DFT results

Crystal; System; Theory; Remark; Result
an isolated pair of neutral H and Al atoms; lowest electronic state found, head-on collision, by centre-of-mass energy; scalar-relativistic CCSD(T); not checked against measurements; distance of closest approach (at 1000 eV) 0.1048 Å
an isolated pair of neutral Si and Ga atoms; lowest electronic state found, head-on collision, by centre-of-mass energy; scalar-relativistic Hartree-Fock; not checked against measurements; "distance of closest approach (at 1 eV) 1.864 Å; distance of closest approach (at 3 eV) 1.736 Å; distance of closest approach (at 10 eV) 1.491 Å; distance of closest approach (at 30 eV) 1.205 Å; distance of closest approach (at 100 eV) 0.907 Å; distance of closest approach (at 300 eV) 0.692 Å"
an isolated pair of neutral Ti and Sb atoms; lowest electronic state found, head-on collision, by centre-of-mass energy; scalar-relativistic r²SCAN; "not checked against measurements; r2SCAN's free Ti atom has a configuration that isn't the lowest in CCSD(T)"; "distance of closest approach (at 1 eV) 1.973 Å; distance of closest approach (at 3 eV) 1.869 Å; distance of closest approach (at 10 eV) 1.667 Å; distance of closest approach (at 30 eV) 1.421 Å; distance of closest approach (at 100 eV) 1.129 Å"
free pair of neutral sodium and sulfur atoms; head-on impact, CM-frame energies, lowest electronic state obtained; scalar-relativistic Hartree-Fock; not checked against measurements; "distance of closest approach (at 1000 eV) 0.3732 Å; distance of closest approach (at 3000 eV) 0.2288 Å"
free pair of neutral aluminum and silver atoms; head-on impact, CM-frame energies, lowest electronic state obtained; scalar-relativistic MP2; not checked against measurements; "distance of closest approach (at 1000 eV) 0.525 Å; distance of closest approach (at 3000 eV) 0.3546 Å"
an isolated pair of neutral Se and Ru atoms; lowest electronic state found, head-on collision, by centre-of-mass energy; scalar-relativistic MP2; "not checked against measurements; far from CCSD(T), as second order isn't enough"; "distance of closest approach (at 1 eV) 1.698 Å; distance of closest approach (at 3 eV) 1.641 Å; distance of closest approach (at 10 eV) 1.515 Å"
an isolated pair of neutral C and Hg atoms; lowest electronic state found, head-on collision, by centre-of-mass energy; scalar-relativistic LDA; not checked against measurements; "distance of closest approach (at 1 eV) 1.581 Å; distance of closest approach (at 3 eV) 1.487 Å; distance of closest approach (at 10 eV) 1.317 Å; distance of closest approach (at 30 eV) 1.113 Å; distance of closest approach (at 100 eV) 0.871 Å; distance of closest approach (at 300 eV) 0.664 Å"
free pair of neutral fluorine and magnesium atoms; head-on impact, CM-frame energies, lowest electronic state obtained; scalar-relativistic LDA; not checked against measurements; "distance of closest approach (at 1000 eV) 0.3144 Å; distance of closest approach (at 3000 eV) 0.1836 Å"
free pair of neutral tin and lead atoms; head-on impact, CM-frame energies, lowest electronic state obtained; scalar-relativistic MP2; not checked against measurements; distance of closest approach (at 300 eV) 1.039 Å
free pair of neutral nitrogen and tungsten atoms; head-on impact, CM-frame energies, lowest electronic state obtained; scalar-relativistic Hartree-Fock; "not checked against measurements; lacks spin-orbit coupling, which matters here"; "distance of closest approach (at 1 eV) 1.428 Å; distance of closest approach (at 3 eV) 1.367 Å; distance of closest approach (at 10 eV) 1.232 Å; distance of closest approach (at 30 eV) 1.066 Å; distance of closest approach (at 100 eV) 0.857 Å"
an isolated pair of neutral Se and Hf atoms; lowest electronic state found, head-on collision, by centre-of-mass energy; scalar-relativistic PBE0; not checked against measurements; "distance of closest approach (at 1000 eV) 0.670 Å; distance of closest approach (at 3000 eV) 0.4942 Å"
an isolated pair of neutral N and Ar atoms; lowest electronic state found, head-on collision, by centre-of-mass energy; scalar-relativistic r²SCAN; not checked against measurements; "distance of closest approach (at 1000 eV) 0.3289 Å; distance of closest approach (at 3000 eV) 0.1978 Å"
an isolated pair of neutral Mg and I atoms; lowest electronic state found, head-on collision, by centre-of-mass energy; scalar-relativistic r²SCAN; not checked against measurements; "distance of closest approach (at 1 eV) 1.944 Å; distance of closest approach (at 3 eV) 1.843 Å; distance of closest approach (at 10 eV) 1.632 Å; distance of closest approach (at 30 eV) 1.352 Å; distance of closest approach (at 100 eV) 1.027 Å; distance of closest approach (at 300 eV) 0.783 Å"
free pair of neutral boron and argon atoms; head-on impact, CM-frame energies, lowest electronic state obtained; scalar-relativistic LDA; not checked against measurements; "distance of closest approach (at 1 eV) 1.775 Å; distance of closest approach (at 3 eV) 1.495 Å; distance of closest approach (at 10 eV) 1.213 Å; distance of closest approach (at 30 eV) 0.981 Å; distance of closest approach (at 100 eV) 0.726 Å; distance of closest approach (at 300 eV) 0.480 Å"
an isolated pair of neutral H and Ta atoms; lowest electronic state found, head-on collision, by centre-of-mass energy; scalar-relativistic r²SCAN; not checked against measurements; "distance of closest approach (at 300 eV) 0.3665 Å; distance of closest approach (at 1000 eV) 0.2216 Å; distance of closest approach (at 3000 eV) 0.128 Å"
an isolated pair of neutral Li and Rh atoms; lowest electronic state found, head-on collision, by centre-of-mass energy; scalar-relativistic CCSD(T); not checked against measurements; "distance of closest approach (at 1000 eV) 0.3211 Å; distance of closest approach (at 3000 eV) 0.1881 Å"
free pair of neutral molybdenum and hafnium atoms; head-on impact, CM-frame energies, lowest electronic state obtained; scalar-relativistic PBE0; not checked against measurements; "distance of closest approach (at 300 eV) 0.930 Å; distance of closest approach (at 1000 eV) 0.702 Å; distance of closest approach (at 3000 eV) 0.519 Å"
free pair of neutral manganese and iridium atoms; head-on impact, CM-frame energies, lowest electronic state obtained; scalar-relativistic Hartree-Fock; "not checked against measurements; lacks spin-orbit coupling, which matters here"; "distance of closest approach (at 3 eV) 1.943 Å; distance of closest approach (at 10 eV) 1.649 Å; distance of closest approach (at 30 eV) 1.351 Å; distance of closest approach (at 100 eV) 1.076 Å"
free pair of neutral nitrogen and mercury atoms; head-on impact, CM-frame energies, lowest electronic state obtained; scalar-relativistic PBE0; not checked against measurements; "distance of closest approach (at 1 eV) 1.863 Å; distance of closest approach (at 3 eV) 1.624 Å; distance of closest approach (at 10 eV) 1.376 Å; distance of closest approach (at 30 eV) 1.151 Å; distance of closest approach (at 100 eV) 0.900 Å; distance of closest approach (at 300 eV) 0.687 Å"
free pair of neutral bromine and tin atoms; head-on impact, CM-frame energies, lowest electronic state obtained; scalar-relativistic CCSD(T); not checked against measurements; "distance of closest approach (at 1 eV) 1.929 Å; distance of closest approach (at 3 eV) 1.852 Å; distance of closest approach (at 10 eV) 1.685 Å; distance of closest approach (at 30 eV) 1.459 Å; distance of closest approach (at 100 eV) 1.167 Å; distance of closest approach (at 300 eV) 0.918 Å"
free pair of neutral sodium and rubidium atoms; head-on impact, CM-frame energies, lowest electronic state obtained; scalar-relativistic LDA; not checked against measurements; "distance of closest approach (at 1 eV) 2.185 Å; distance of closest approach (at 3 eV) 1.905 Å; distance of closest approach (at 10 eV) 1.576 Å; distance of closest approach (at 30 eV) 1.272 Å; distance of closest approach (at 100 eV) 0.937 Å; distance of closest approach (at 300 eV) 0.695 Å"
free pair of neutral zirconium and rhenium atoms; head-on impact, CM-frame energies, lowest electronic state obtained; scalar-relativistic ωB97M-V; not checked against measurements; "distance of closest approach (at 300 eV) 0.939 Å; distance of closest approach (at 1000 eV) 0.706 Å; distance of closest approach (at 3000 eV) 0.520 Å"
free pair of neutral lithium and palladium atoms; head-on impact, CM-frame energies, lowest electronic state obtained; scalar-relativistic CCSD(T); not checked against measurements; "distance of closest approach (at 1 eV) 1.518 Å; distance of closest approach (at 3 eV) 1.379 Å; distance of closest approach (at 10 eV) 1.162 Å; distance of closest approach (at 30 eV) 0.946 Å; distance of closest approach (at 100 eV) 0.704 Å; distance of closest approach (at 300 eV) 0.4998 Å"
free pair of neutral ruthenium and thallium atoms; head-on impact, CM-frame energies, lowest electronic state obtained; scalar-relativistic MP2; "not checked against measurements; lacks spin-orbit coupling, which matters here"; "distance of closest approach (at 1 eV) 2.036 Å; distance of closest approach (at 100 eV) 1.247 Å"